| compound | space group | case | method | average distance from each atom to its closest neighbor [angstrom] | slab thickness between the outermost nuclei [angstrom] | shortest interatomic distance d_min [angstrom] |
|---|---|---|---|---|---|---|
| ZnAs | Pbca | (010) surface, 11.0 Å film | DFT (PBE) | 2.476 | 9.090 | 2.449 |